{"formula": "Ti2CO", "sg": "R-3m, #166", "xc": "r2SCAN", "ρ_calc [g/cm3]": 5.14, "ΔE vs. competing phases [meV atom⁻¹]": -9, "crystal binding energy relative to isolated atoms [eV per atom]": 6.91, "N(EF) [per eV per atom]": 0.41}
{"formula": "BaFe2O3", "sg": "I4_1/amd, #141", "xc": "r2SCAN", "ρ_calc [g/cm3]": 5.36, "ΔE vs. competing phases [meV atom⁻¹]": 229, "crystal binding energy relative to isolated atoms [eV per atom]": 5.11}
{"formula": "GaTi3N4", "sg": "R-3m, #166", "xc": "r2SCAN", "ρ_calc [g/cm3]": 5.88, "ΔE vs. competing phases [meV atom⁻¹]": 174, "crystal binding energy relative to isolated atoms [eV per atom]": 5.95, "N(EF) [per eV per atom]": 0.38}
{"formula": "BiInO3", "sg": "P2_1, #4", "xc": "r2SCAN+rVV10", "ρ_calc [g/cm3]": 8.02, "crystal binding energy relative to isolated atoms [eV per atom]": 4.35}
{"formula": "GeTaS4", "sg": "I-42m, #121", "xc": "r2SCAN+rVV10", "ρ_calc [g/cm3]": 4.34, "ΔE vs. competing phases [meV atom⁻¹]": 223, "crystal binding energy relative to isolated atoms [eV per atom]": 4.70, "N(EF) [per eV per atom]": 0.25}
{"formula": "NiZrSnO6", "sg": "P321, #150", "xc": "r2SCAN+U+rVV10", "ρ_calc [g/cm3]": 6.15, "ΔE vs. competing phases [meV atom⁻¹]": 99}
{"formula": "TiW3N4", "sg": "Pm-3m, #221", "xc": "r2SCAN", "ρ_calc [g/cm3]": 13.57, "ΔE vs. competing phases [meV atom⁻¹]": 539, "N(EF) [per eV per atom]": 0.58}
{"formula": "Zn2InCrS5", "sg": "P63/mmc", "xc": "r2SCAN+rVV10", "ρ_calc [g/cm3]": 4.21, "ΔE vs. competing phases [meV atom⁻¹]": 140, "crystal binding energy relative to isolated atoms [eV per atom]": 3.62, "N(EF) [per eV per atom]": 0.28}